formula, system, method, integrated spin magnetization in the atom's Voronoi volume [electrons]
baddeleyite-type HfO2, "Ag_Hf defect, charge -2, spin 1/2, about C1 symmetry, nucleus: Hf with 7 O at 1.97 to 2.25 Å, 3.82 Å from the atom with the most spin", r2SCAN on HSE06 geometries, 0.007